Calculated properties

When Li2HgSnTe4 (space group I-42m) is calculated with HSE06+D3, the magnetic moment is 0.00 μB/atom.
When a CsCl-type ScRu(211) slab is calculated with r²SCAN, the surface energy is 2.18 J/m2.
We ran r²SCAN on Fe5Si (space group P-3m1, #164) and found that its volume is 11.5 Å³/atom.
We ran HSE on Ba3SeO6 (space group C2/m) and found that its calculated least direct gap is 4.68 eV.